formula & symmetry & system & method & result \\
\hline
ZrTiSiGe & Pm & - & PET-OMAD-S (machine-learned potential) & modulus of rigidity (Hill average) 81.35 GPa; polycrystalline Young's modulus (Hill) 202.8 GPa; max. Γ phonon freq. (computed cell) 413.0 cm⁻¹; ν$_H$ 0.247; longitudinal sound speed in the polycrystalline material 6.319 km s⁻¹; speed of sound (shear waves, polycrystal) 3.664 km s⁻¹ \\
Sn2SeS & Pmc21 & 1 + 1 superlattice & rev-vdW-DF2 & mean Se–neighbor distance (3 nearest neighbors) 2.805 angstrom \\
Zn4SeSTe2 & P3m1 & 1 + 1 superlattice & DFT-PBE & ΔH$_f$ -0.56 eV atom⁻¹ \\
AlW$_2$ & Fmmm & - & PET-OMat-S (machine-learned potential) & modulus of rigidity (Hill average) 88.42 GPa; polycrystalline Young's modulus (Hill) 232.9 GPa; max. Γ phonon freq. (computed cell) 342.9 cm⁻¹ \\